tetragonal WRu8 in No. 139 by r²SCAN => lowest optical phonon at the zone centre (negative if imaginary) 117.9 cm⁻¹
tetragonal ScAg2O4 in No. 88 by SevenNet-l3i5 (machine-learned potential) => lowest optical phonon at the zone centre (negative if imaginary) 100.6 cm⁻¹
cubic MgCo6GaC2 in No. 225 by PET-OMat-S (machine-learned potential) => lowest optical phonon at the zone centre (negative if imaginary) 86.41 cm⁻¹
tetragonal Mn7Sn in No. 139 by r²SCAN (remark: not the ground state; doubtful) => lowest optical phonon at the zone centre (negative if imaginary) 117.7 cm⁻¹
cubic TaCo2 in No. 227 by PBEsol => lowest optical phonon at the zone centre (negative if imaginary) -66.57 cm⁻¹
trigonal Ni3Ir2Co5 in No. 156 by PET-OMat-S (machine-learned potential) => lowest optical phonon at the zone centre (negative if imaginary) 37.32 cm⁻¹
Sn5Ge6C in P3m1 by PET-OMAD-S (machine-learned potential) => lowest optical phonon at the zone centre (negative if imaginary) 23.35 cm⁻¹
Hf4NbC3N2 in R-3m by SevenNet-0 (machine-learned potential) => lowest optical phonon at the zone centre (negative if imaginary) 62.66 cm⁻¹
trigonal Sr6SbP5 in No. 157 by PET-OMat-S (machine-learned potential) => lowest optical phonon at the zone centre (negative if imaginary) 75.07 cm⁻¹
rhombohedral NiAg6 in No. 166 by PET-OMat-S (machine-learned potential) => lowest optical phonon at the zone centre (negative if imaginary) 59.95 cm⁻¹
hexagonal CaLiAs in No. 187 by PET-OMAD-S (machine-learned potential) => lowest optical phonon at the zone centre (negative if imaginary) 104.9 cm⁻¹
orthorhombic Pb2Hg3SeTe4 in No. 71 by SevenNet-0 (machine-learned potential) => lowest optical phonon at the zone centre (negative if imaginary) -60.31 cm⁻¹
trigonal Co6PtNi2 in No. 164 by PET-OMat-S (machine-learned potential) => lowest optical phonon at the zone centre (negative if imaginary) 44.88 cm⁻¹
tetragonal V6WFe in No. 123 by SevenNet-l3i5 (machine-learned potential) => lowest optical phonon at the zone centre (negative if imaginary) 115.3 cm⁻¹
tetragonal Ta2Mn4GeSi in No. 123 by r²SCAN (remark: doubtful: it relaxed to a cell whose proportions differ from the given one's by over 8%) => lowest optical phonon at the zone centre (negative if imaginary) 79.82 cm⁻¹
rhombohedral Y3Cd2Al7 in No. 166 by PET-MAD-S 1.6 (machine-learned potential) => lowest optical phonon at the zone centre (negative if imaginary) 68.24 cm⁻¹